Compound, Space group, Theory, Result
Fe-Ir-Sn compound Fe6IrSn, C2/m, HSE06 hybrid DFT, density of electronic states g(E) within roughly 0.4 eV on either side of the Fermi level 0.254 states/eV per atom; spin polarisation near the Fermi level -8.27 %; largest local magnetic moment (spin contribution) 3.399 μ_B
SrCaAg2O4, P-1, SevenNet-l3i5 (machine-learned potential), isotropic aggregate V_S 2.478 km s⁻¹; Θ_D (elastic) 334.7 K